DFT results

- TiSnPt2Se8 (space group P3m1), neutral Ti-on-Pt antisite (site 1 of 2), 36-atom cell: BEEF-vdW average DOS within approximately ±0.4 eV of the Fermi level 0.313 states/eV per atom
- Mg2Ni3Sc3 (space group P6_3/mcm), Mn_Ni, sublattice concentration 1/12: PBEsol ΔE_sub 1.66 eV
- Ge7V10 (space group P-31m), In_Ge (12-fold site), sublattice concentration 1/14: PBEsol average DOS within approximately ±0.4 eV of the Fermi level 0.797 states/eV per atom
- SrPdGe3 (space group I4mm), Cu substituting for Pd, 1 in 5: r2SCAN+SOC average DOS within approximately ±0.4 eV of the Fermi level 0.305 states/eV per atom
- SSeW (space group Pnnm): PET-OMAD-S+D3(BJ) (machine-learned potential) atomic volume 17.7 Å³/atom
- Ba2NiO4 (space group I4/mmm): LDA average DOS within approximately ±0.2 eV of the Fermi level 1.180 states/eV per atom
- CoGa2Ti, thin (001)-oriented layer, thickness ≈ 9 Å, indices referred to the ordered cell, Al substituted for the outermost Ga: LDA work function φ 3.99 eV
- BiIn2NiPd (space group P3m1), (11-20) surface, film thickness 4.5 Å: PBEsol work function φ 4.22 eV